{"compound": "tetragonal Mg2ZnO3", "space_group": "I4/mmm", "system": "uniaxially strained by +0.8% along [100]", "method": "SevenNet-0 (machine-learned potential)", "remark": "without LO-TO splitting", "highest optical phonon frequency at Γ [1/cm]": 552}
{"compound": "trigonal CdHgSe2", "space_group": "P3m1", "system": "(11-20)-plane biaxial strain: -1.5%", "method": "Stillinger-Weber (force field)", "remark": "without LO-TO splitting", "highest optical phonon frequency at Γ [1/cm]": 253}
{"compound": "CrI3", "system": "two-dimensional crystal", "method": "MACE-MPA-0 (machine-learned potential)", "remark": "without LO-TO splitting", "highest optical phonon frequency at Γ [1/cm]": 235}
{"compound": "PbCd2SeTe2", "space_group": "Cm", "method": "DFT (PBEsol)", "remark": "without LO-TO splitting", "highest optical phonon frequency at Γ [1/cm]": 176}